DFT-r2SCAN predicts that the (V_Sc + H_i) complex in cubic Sc2O3 (charge 0, on the Sc site with 6 O at 2.08 to 2.16 Å) has a Bader charge of O (one atom 1.5 Å from the defect's centre) of -1.41 e, a Bader charge of O (one atom 1.9 Å from the defect's centre) of -1.34 e, a Bader charge of O (mean over 3 atoms 2.6 Å from the defect's centre) of -1.32 e, a Bader charge of Sc (one atom 3.0 Å from the defect's centre) of 2.07 e, a Bader charge of Sc (mean over 2 atoms 3.2 Å from the defect's centre) of 2.08 e and a Bader charge of O (one atom 3.4 Å from the defect's centre) of -0.75 e.